DFT results

RuNiAl2 (space group P4/mmm), -2% biaxial strain in the (001) plane / PET-OMat-S (machine-learned potential) / E_strain 9.652 meV atom⁻¹ / mean in-plane stress (negative in compression) -6.045 GPa
GeO2 (space group C2/c), +1% biaxial strain in the (001) plane, other dimensions held / DFT-PBEsol / E_strain 0.368 meV atom⁻¹ / mean in-plane stress (negative in compression) 0.749 GPa
BiTiBaNaO6 (space group F-43m, #216), +1% uniaxial strain parallel to [001] / PET-OMAD-S (machine-learned potential) / E_strain 0.927 meV atom⁻¹ / uniaxial stress σ (positive in tension) 2.246 GPa
ZnCd5S5Se (space group P2, #3), -3% uniaxial strain parallel to [001] / SevenNet-l3i5 (machine-learned potential) / E_strain 2.250 meV atom⁻¹ / uniaxial stress σ (positive in tension) -0.893 GPa
Al2InScN4 (space group I-4, #82), ε_biax = -1% in the (001) plane / PET-OMAD-S (machine-learned potential) / E_strain 1.434 meV atom⁻¹ / mean in-plane stress (negative in compression) -1.842 GPa
Bi2S3 (bismuth sulfide), two-dimensional structure, isotropic in-plane strain of +1% / PET-MAD-S 1.6 (machine-learned potential) / E_strain 1.455 meV atom⁻¹ / avg. in-plane σ_2D (tension > 0) 0.811 N/m
GeSi3 (space group Pmn21, #31), (001) in-plane biaxial strain of +1.5%, no out-of-plane cell relaxation / MACE-MPA-0 (machine-learned potential) / E_strain 5.199 meV atom⁻¹ / mean in-plane stress (negative in compression) 2.560 GPa
SnSi3 (space group P3m1, #156), +1.6% axial strain along [11-20] at fixed cross-section / MS2 (remark: doubtful: it includes the strain energy of another functional's geometry) / E_strain -0.604 meV atom⁻¹